DFT results

At the PBEsol level, BAlAsSb (space group R3m) shows a lattice parameter a of 3.837 Å, a c of 19.29 Å, a ρ of 4.748 g/cm3, an average nearest-neighbor distance of 2.228 Å and a minimum distance between any two atoms of 2.087 Å.
According to r²SCAN, P substituting for Ge (next to 4 Si) in Sn2Si3Ge5 (space group Imm2) (10% P) has a lattice parameter a of 4.105 Å, a lattice parameter b of 20.50 Å, a c of 5.643 Å, a mean dopant-site bond length (CN = 4) of 2.374 Å and an atomic volume change ΔΩ/Ω0 of -1.064 %.
According to PBEsol, GaAlN2 (space group P3m1) has a lattice parameter a of 3.146 Å, a c of 5.097 Å, a ρ of 4.739 g/cm3, an average nearest-neighbor distance of 1.909 Å and a minimum distance between any two atoms of 1.898 Å.
According to PBE+D3(BJ), hafnium zirconium tin sulfide (HfZrSnS₆) (space group P3m1) has a lattice parameter a of 3.632 Å and a c of 17.28 Å.